- fluorine substituting for oxygen in amorphous InGaZnO4 generated with a cooling rate of 3 K/ps, O site with d(O–Zn) = 1.99 Å and d(O–In) = 2.03, 2.05 Å in the defect-free cell: DD-PBE0 (remark: a learned potential made the glass; not checked against measurements; one site in one model) reaction energy of filling the O vacancy (negative if favourable) (from ½F2, charge 0 when empty and +1 when filled, Fermi level at the conduction band minimum) -3.39 eV, reaction energy of filling the O vacancy (negative if favourable) (from ½F2, charge +2 when empty and +1 when filled, Fermi level at the conduction band minimum) -5.05 eV
- nitrogen incorporated in place of oxygen in an amorphous In-Zn-O network (In-to-Zn ratio of 1 to 3), on O site, pre-defect bond distances 2.02 Å to Zn and 2.11/2.11/2.45 Å to In: HISS (remark: a learned potential made the glass; not checked against measurements, and a related check on crystals missed; one site in one model) reaction energy of filling the O vacancy (negative if favourable) (from ½N2, charge 0 when empty and -1 when filled, Fermi level at the conduction band minimum) 0.15 eV, reaction energy of filling the O vacancy (negative if favourable) (from ½N2, charge +2 when empty and -1 when filled, Fermi level at the conduction band minimum) 0.60 eV
- substitutional N at the O site in a-InGaZnO with In:Ga:Zn = 1:1:4, O site originally coordinated by four Zn atoms at 1.99, 2.03, 2.04 and 2.09 Å: HISS (remark: a learned potential made the glass; not checked against measurements, and a related check on crystals missed; one site in one model) reaction energy of filling the O vacancy (negative if favourable) (from ½N2, charge 0 when empty and -1 when filled, Fermi level at the conduction band minimum) -0.86 eV, reaction energy of filling the O vacancy (negative if favourable) (from ½N2, charge +2 when empty and -1 when filled, Fermi level at the conduction band minimum) -1.74 eV
- chlorine incorporated in place of oxygen in an amorphous In-Ga-O network (In-to-Ga ratio of 1 to 1), O site, d(Ga–O) = 1.84, 1.86 Å and d(In–O) = 2.08 Å in the defect-free cell: DD-PBE0 (remark: a learned potential made the glass; not checked against measurements; one site in one model; includes a lasting rearrangement of the glass) reaction energy of filling the O vacancy (negative if favourable) (from ½Cl2, charge 0 when empty and +1 when filled, Fermi level at the conduction band minimum) -1.46 eV, reaction energy of filling the O vacancy (negative if favourable) (from ½Cl2, charge +2 when empty and +1 when filled, Fermi level at the conduction band minimum) -1.42 eV